Calculated properties

ZB GaAs, +1.5% shear strain between [110] and [001] / HSEsol / computed smallest direct gap: 1.125 eV; vs measured: unstrained GaAs (cubic, F-43m): band gap = 1.42 eV (direct)
half-Heusler LiMgP / rSCAN / computed smallest direct gap: 3.144 eV
antiperovskite K3AuO, at 3 GPa / DFT (LDA) / computed smallest direct gap: 0.352 eV
hexagonal ZnS, -3% uniaxial strain along [0001], other dimensions held / DFT-r2SCAN / computed smallest direct gap: 2.972 eV; vs measured: unstrained ZnS (2H, P63mc): band gap = 3.91 eV (2 K, gap at Gamma)
InAlN2 [I-42d] / HSE06@PBE / computed smallest direct gap: 2.504 eV; vs measured: Al0.5In0.5N (alloy, wurtzite, P63mc): optical gap = 2.56 eV (film, sputtered on sapphire, degenerate n-type 10^20-10^21 cm-3, Burstein-Moss shifted)
cuprite Cu2O / RPBE / computed smallest direct gap: 0.592 eV; vs measured: band gap = 2.1 eV (298 K)
zinc-blende CuCl [F-43m] / PBEsol0 / computed smallest direct gap: 2.355 eV; vs measured: band gap = 3.3 eV (at the zone centre)
Ti2Pt2GeSi [P-4m2], +6.75% shear strain between [001] and [110] / GW (G0W0@PBEsol) / computed smallest direct gap: 0.979 eV